Within DFT-HSE06, C interstitial near the nitrided SiO₂/4H-SiC interface on the polar faces (1.2 Å into the amorphous SiO2 from interface 1, the Si face, (0001), of 4H-SiC against nitrided SiO2, bonded to 1 C + 1 H at charge +2, bonded to 1 C + 1 H + 2 Si at charge -2) (remark: one site in one model; the defect moves or rebonds away from this site; not converged with the cell's size; this method missed its lab check; includes rebonding) is found to have an optical charge-transition level from charge +2 to +1, relative to the 4H-SiC VBM of 1.76 eV, a reorganization energy in the final charge state, q = +2 → +1 of 1.09 eV, an optical charge-transition level from charge +1 to +2, relative to the 4H-SiC VBM of -0.38 eV, a reorganization energy in the final charge state, q = +1 → +2 of 1.05 eV and a configuration-coordinate difference ΔQ between the +2 and +1 charge states of 7.5 amu^½ Å.